Simulation summary

* Bi(0001) on LaOBr(001): r²SCAN+rVV10 interfacial spacing d 2.95 angstrom
* YMn3Ni2 [Amm2]: r²SCAN formation enthalpy -0.23 eV per atom
* tin disulfide [R-3m, rhombohedral], niobium incorporated on the tin sublattice (Nb_{Sn}), 6c site (0, 0, 0.44): r²SCAN+rVV10 with HSE06 band edges acceptor level (0/−1) below E_c 0.36 eV
* Gd1 H2 I4 Pu1 [P-6m2, hexagonal]: r²SCAN+rVV10 avg. Bader vol. (Gd) 16.9 Å^3, avg. Bader vol. (Pu) 20.2 Å^3, avg. Bader vol. (H) 8.1 Å^3, avg. Bader vol. (I) 41.4 Å^3
* wurtzite gallium nitride [P63mc, hexagonal], manganese incorporated on the gallium sublattice (Mn_{Ga}): r²SCAN with HSE06 band edges double donor level (+2/+1) above E_v 0.95 eV, double donor level (+2/+1) below E_c 2.25 eV
* Co2 Pt2 Rh5 [C2/m, monoclinic]: r²SCAN + SOC MCA constant 2.77 MJ/m³, magnetic anisotropy energy (MAE) 1.1 meV per magnetic atom, anisotropy field B_a 9.5 T, dimensionless magnetic hardness (κ) 2.55, theoretical (BH)_max 107 kJ/m³
* type-II clathrate Ge [Fd-3m], P on Ge's site, site 8a at 0.12 0.12 0.12, in the growth that favours it most: r²SCAN with HSE06 band edges (remark: further charges may be stable) defect formation energy at mid-gap -0.33 eV
* Mg1 Y8 [Fmmm, orthorhombic]: r²SCAN number of electrons outside the atoms per formula unit 0.78
* Ag2 Ca1 F6 [P-1, triclinic]: r²SCAN+rVV10 electron effective mass at 16° from [11−1] 21 m0, CB effective mass m_e* at 20° from the a* direction 30 m0
* I2 O1 Sr2 [Ibam, orthorhombic], valence-band holes: HSE06 + SOC thermoelectric power at 600 K and a carrier density of 1e+18 cm⁻³ 643 μV K⁻¹, thermoelectric power at 600 K and a carrier density of 1e+19 cm⁻³ 446 μV K⁻¹, thermoelectric power at 600 K and a carrier density of 1e+20 cm⁻³ 261 μV K⁻¹, thermoelectric power at 600 K and a carrier density of 1e+21 cm⁻³ 115 μV K⁻¹
* Ca6AlN5 [P63/mcm]: r²SCAN m_pol (holes) 4.4 m0
* Bi3 La1 Mg3 [R-3, rhombohedral], lanthanum-on-magnesium antisite defect (La_{Mg}): HSE06 donor level (+1/0) above E_v 0.72 eV, donor level (+1/0) below E_c 0.32 eV